NH3 adsorbed on a full inhibitor layer of bis(dimethylamino)dimethylsilane (bound by SiMe2(NMe2)2 + H* → SiC4H12N* + C2H7N; 0.7 per nm²) on methylated amorphous SiO2 with 2.8 × 10¹⁴ Si-CH3/cm² and 1.4 × 10¹⁴ OH/cm² (SiOCH model) (1.45 nm² cell, gas at 10 Pa) was studied in transition-state theory on HSE06-D3(BJ)//r2SCAN+rVV10 (remark: r2SCAN+rVV10 missed its lab check on layers' densities and losses; one patch of a glass that a learned potential made; the slab may have a lower form), where its log10 of the equilibrium site occupancy (fraction of sites) by the intact molecule at 250 °C, neglecting reactions equals -6.9.
the dissociation of adsorbed AlH into adsorbed Al and H on the Al-terminated RuAl(100) surface was studied in r2SCAN+rVV10//rev-vdW-DF2 (remark: the same calculation in rev-vdW-DF2 missed its lab check), where its activation energy from the adsorbed reactant equals 0.93 eV.
Ge_P at the ISF on the (111) plane in AlP (F-43m, No. 216) (charge -1) was studied in r2SCAN (VASP), where its net atomic charge of Ge from Bader analysis, site nearest the fault plane equals -2.3 e, its distance from Ge on the site closest to the fault plane to its nearest Al neighbor equals 2.390 Å, its off-site shift Δr(Ge) at the site closest to the fault equals 0.00 Å, its net atomic charge of Ge from Bader analysis, far from the fault equals -2.3 e, its shortest Ge–Al bond length far from the fault equals 2.387 Å and its off-center displacement of Ge far from the fault equals 0.00 Å.
Within RPBE, the monatomic F adsorbate on a slab of Ru(0001) with H filling every fcc hollow (coverage 0.99 per nm², reacted: HF (with H from the surface, unbound)) (remark: not checked against measurements; other products may be lower) is found to have a reaction energy for chemisorption from the gas, with reaction at the surface (negative = exothermic) of -3.37 eV.